Simulation summary

With HSE06 ΔSCF on r2SCAN+rVV10 geometries, we obtain for a surface Al atom (bonded to 3 N, and to Cl of the adsorbate; level with the adsorbate-free surface's top heavy atom; Al-N 1.84 to 1.92 Å, Al-adsorbate Cl 2.28 Å; one of 2 alike) beside intact adsorbed ZrCl4 on pristine AlN(101̄0) (coverage 1.08 per nm²) (remark: its lab check passed, but had no case like this) an Al 2p3/2 binding energy shift relative to the substrate peak of 1.29 eV.